P21/c monoclinic ZrO2 with 6.25% Y and 3.12% Ti cation-site substitution and 1.56% compensating O-site vacancies, zero stress, one Zr29Y2TiO63 special quasirandom structure (SQS); HSE06 (remark: not checked against measurements); calculated electronic band gap (counting any defect levels): 4.46 eV
rocksalt AlN co-doped with 2.08% Zn on the cation sublattice and 2.08% O on the anion sublattice, zero stress, one Al47ZnN47O special quasirandom structure (SQS); HSE06 on r2SCAN+rVV10 geometries (remark: this method missed its lab check); calculated electronic band gap (counting any defect levels): 5.97 eV
P42/nmc tetragonal ZrO2, Sb on 12.5% of cation sites, compensating O vacancies on 3.12% of O sites, zero stress, one Zr28Sb4O62 special quasirandom structure (SQS); PBEsol (remark: not checked against measurements; the tetragonal cell is distorted, and is tetragonal only on average); calculated electronic band gap (counting any defect levels): 2.74 eV
Ba/Ta co-substituted Pca2₁ Hf0.5Zr0.5O2 (Ba on 6.25% of cation sites, Ta on 12.5% of cation sites), zero stress, one Hf13Zr13Ta4Ba2O64 special quasirandom structure (SQS); HSE06 (remark: not checked against measurements); calculated electronic band gap (counting any defect levels): 4.73 eV